Within PET-OMat-S (machine-learned potential), InAu2Bi in Pm (under an applied pressure of 8 GPa) (remark: doubtful: it relaxed to a cell whose proportions differ from the given one's by over 8%) is found to have a lowest optical phonon at the zone centre (negative if imaginary) of 39.03 cm⁻¹.

CsScTe2 in Ama2 was studied in PET-OMAD-S (machine-learned potential), where its formation energy equals -1.1 eV/atom.